{"compound": "WC-type NbN", "system": "(11-20) surface, thickness t = 10.3 Å", "method": "DFT-PBEsol", "surface energy γ [J/m^2]": 3.21}
{"compound": "IrRh4Al5", "space_group": "P4/m", "system": "neutral Ir on the Rh site, 30-atom host supercell", "method": "DFT-PBEsol", "average displacement of first-nearest-neighbor atoms away from the defect site [angstrom]": 0.008, "maximum host-atom displacement [angstrom]": 0.009}
{"compound": "CrAsS4", "system": "sheet", "method": "DFT-HSE06", "remark": "not the ground state", "net spin moment [μ_B/atom]": 0.50}
{"compound": "γ-TaNO", "system": "(100) surface, thickness t = 6.2 Å", "method": "PET-OMat-S (machine-learned potential)", "surface energy γ [J/m^2]": 0.78}
{"compound": "anatase (TiO2)", "system": "(110) surface, thickness t = 6.7 Å", "method": "rigid-ion Morse (force field)", "surface energy γ [J/m^2]": 2.16, "measured": "TiO2 (anatase, I41/amd): mean surface energy 0.74 J/m² (anhydrous surface)"}
{"compound": "Hg2PBr", "space_group": "R3m", "method": "DFT-PBE", "density of states within about 0.2 eV of the Fermi energy [states/eV per atom]": 0.122}
{"compound": "Cs2S3", "space_group": "Cmc21", "system": "(100) surface, thickness t = 11.4 Å", "method": "HSE06@PBE", "ionisation energy [eV]": 4.80}
{"compound": "InGaP2", "space_group": "R-3m", "system": "(11-20) surface, thickness t = 5.7 Å", "method": "DFT (LDA)", "workfunction [eV]": 4.96}
{"compound": "PdIr3Co12", "space_group": "P-6m2", "method": "DFT-PBEsol", "formation energy from the elements [eV atom⁻¹]": 0.09}
{"compound": "Cu2SnS3", "space_group": "Cc", "system": "(010) surface, thickness t = 17.1 Å", "method": "DFT (LDA)", "theoretical lowest direct bandgap [eV]": 0.148}
{"compound": "Si2SnGe", "space_group": "P4/mmm", "system": "(110) surface, 13.6 Å film", "method": "DFT-r2SCAN", "workfunction [eV]": 4.50}
{"compound": "Li2CdPd", "space_group": "Fm-3m", "system": "neutral Pd on the Cd site, 32-atom supercell, referenced to the pure elements", "method": "PW91", "remark": "doubtful: it includes the strain energy of another functional's geometry", "defect formation enthalpy ΔH_f [eV]": -0.34}
{"compound": "CdZnTe2", "space_group": "P3m1", "system": "(11-20) surface, thickness t = 6.7 Å", "method": "PBE+D3", "electron affinity χ [eV]": 3.51}
{"compound": "Hf2ZrS2Se4", "space_group": "Cm", "system": "N-for-Se substitution (site 4 of 4), 1-in-12 replacement", "method": "PBE+D3(BJ)", "substitutional energy [eV]": 0.75}
{"compound": "WReCo2P2", "space_group": "Pmn21", "system": "(100) surface, thickness t = 3.8 Å", "method": "DFT-PBEsol", "remark": "doubtful: it includes the strain energy of another functional's geometry", "surface energy γ [J/m^2]": 2.68}
{"compound": "In2AlGaP2As2", "space_group": "Fmm2", "method": "PBE+rVV10L", "theoretical largest eigenvalue gap in the neighborhood of the Fermi level [eV]": 0.670, "theoretical energy gap between occupied and unoccupied states [eV]": 0.670}
{"compound": "Cd2Mg2S3Te", "space_group": "Pm", "method": "PET-MAD-S 1.6 (machine-learned potential)", "mean atomic volume [Å³/atom]": 26.3}
{"compound": "Ta2NbN3", "space_group": "P-62m", "system": "(10-10) surface, 18.0 Å film", "method": "DFT-PBEsol", "surface energy γ [J/m^2]": 3.53}
{"compound": "Sc2GaN3", "space_group": "P-3m1", "system": "(10-10) surface, thickness t = 8.2 Å", "method": "DFT-PBE", "electron affinity χ [eV]": 3.44}
{"compound": "Ta2AsP", "space_group": "Imm2", "system": "Hf substituting for Ta (next to 2 As and 4 P), 10% Hf", "method": "vdW-DF-C09", "density of states within about 0.4 eV of the Fermi energy [states/eV per atom]": 0.270}
{"compound": "Ga2TeSe", "space_group": "R3m", "system": "isolated sheet, 2-layer", "method": "PBE+D3(BJ)", "cleavage energy [J/m^2]": 0.33}
{"compound": "Bi2TeSe", "space_group": "R-3m", "system": "(11-20) surface, 4.7 Å film", "method": "DFT-PBEsol", "surface energy γ [J/m^2]": 0.40}
{"compound": "GaAl3PAs3", "space_group": "Cm", "system": "(010) surface, 6.0 Å film", "method": "DFT-PBE", "average distance from each atom to its closest neighbor [angstrom]": 2.418, "distance between the top and bottom atomic planes of the slab [angstrom]": 4.528, "shortest interatomic contact [angstrom]": 2.343}
{"compound": "Ga6N5As", "space_group": "P3m1", "system": "Sn-for-Ga substitution (site 2 of 6), 5.56% Sn-doped", "method": "DFT-PBEsol", "density of states within about 0.4 eV of the Fermi energy [states/eV per atom]": 0.106}
{"compound": "CoZnO3", "space_group": "R-3", "system": "Ni substituting for Zn, 1 in 8", "method": "DFT-PBEsol", "total spin magnetic moment of the cell [μ_B]": 5.999, "maximum atom-resolved spin moment [μ_B]": 0.674}
{"compound": "cubic Laves phase LuFe2", "system": "Sc-for-Lu substitution, 25% Sc-doped", "method": "DFT-r2SCAN", "density of states within about 0.4 eV of the Fermi energy [states/eV per atom]": 0.757, "spin polarization near E_F [%]": -46.86, "total spin magnetic moment of the cell [μ_B]": 14.44, "maximum atom-resolved spin moment [μ_B]": 2.422}
{"compound": "WMo3Se2Te6", "space_group": "P3m1", "method": "rev-vdW-DF2", "theoretical largest eigenvalue gap in the neighborhood of the Fermi level [eV]": 0.293, "theoretical energy gap between occupied and unoccupied states [eV]": 0.293}
{"compound": "Ga2AlP2As", "space_group": "P3m1", "system": "(11-20) surface, thickness t = 7.8 Å", "method": "PW91", "remark": "doubtful: it includes the strain energy of another functional's geometry", "surface energy γ [J/m^2]": 0.75}
{"compound": "PdAu", "space_group": "P2/m", "system": "(001) surface, thickness t = 18.4 Å", "method": "DFT-PBEsol", "workfunction [eV]": 5.42}
{"compound": "Mg2Ge3O8", "system": "(100)-cut slab, ≈10-Å-thick layer, indices in the ordered crystal's lattice basis", "method": "HSE06@PBE", "ionisation energy [eV]": 6.91}
{"compound": "B-Nb2O5", "space_group": "C2/c", "method": "DFT-PBEsol", "m_e* [m_0]": 1.21, "measured": "Nb2O5 (phase not stated): electron mass 3 m_e (density-of-states)"}
{"compound": "YRu2Si2", "space_group": "I4/mmm", "system": "(100) surface, 4.1 Å film", "method": "DFT-r2SCAN", "workfunction [eV]": 4.35}